DFT results

Formula; Symmetry; Case; Method; Calculated band gap [eV]
Ba2SrZr2SnO9; P3m1; -2% biaxial strain in the (0001) plane; PBE0@PBE; 6.42
hexagonal ZnSe2; P63/mmc; -; DFT (LDA); 0.00
trigonal Pt2Si3; P-3m1; -; PW91; 0.00
trigonal InGa2As3; P3m1; -; PBE0; 1.04